NiCuZnAl (space group P4mm), (110) surface, 8.2 Å film by r²SCAN-L → density of states within about 0.2 eV of the Fermi level 0.398 states/eV per atom
tetragonal CuIn (100) surface (space group I4/m, #87), 14.1 Å film by GGA-PBEsol → surface energy 0.91 J/m2